Computed values

[r²SCAN ΔSCF on r²SCAN+rVV10 geometries] a-Al2O3 functionalized with OH at 7.2 groups/nm², C atom (in C2H5; bonded to 2 H and C, and to Al of the surface) of reacted ZnEt2 (split into C2H5Zn (on O) and C2H5 (on Al)), coverage 0.45 × 10¹⁴ cm⁻² (remark: its lab check passed, but had no case like this; one small patch, and a learned potential made the glass; the surface is metastable, as it has a lower form; other products may be lower): BE(C 1s) relative to E_vac of the surface prior to adsorption (single-line experimental calibration) = 288.04 eV
[PBEsol ΔSCF on r²SCAN+rVV10 geometries] α-cristobalite SiO2(101) with 4.9 single silanols per nm², C atom (in a molecule with no bond to the surface; bonded to 3 H and C) of intact adsorbed BuNH2, coverage 0.61 per nm² (remark: its lab check passed, but had no case like this): BE(C 1s) relative to E_vac of the surface prior to adsorption (single-line experimental calibration) = 290.24 eV
[RPBE ΔSCF on r²SCAN+rVV10 geometries] clean Ru(0001), C atom (in C3H7Cl2Si; bonded to 3 H and C) of reacted Si(nPr)Cl3 (split into C3H7Cl2Si (on Ru) and Cl (on Ru)), coverage 0.99 × 10¹⁴ cm⁻² (remark: its lab check passed, but had no case like this; other products may be lower; the hole is probably overscreened in this small cell; a charge-transfer final state, so the main line may lie higher): carbon 1s electron binding energy below the Fermi level after calibration against a single experimental peak = 285.00 eV
[PBEsol ΔSCF on r²SCAN+rVV10 geometries] hydroxylated (-111) surface of monoclinic ZrO2 with 4.5 bridging OH groups per nm², C atom (in C6H6N; bonded to H and 2 C; one of 4 alike) of the adsorbed product of the step OH* + aniline → NHPh* + H2O, coverage 0.75 × 10¹⁴ cm⁻² (remark: its lab check passed, but had no case like this; the product may have lower forms): BE(C 1s) relative to E_vac of the surface prior to adsorption (single-line experimental calibration) = 288.86 eV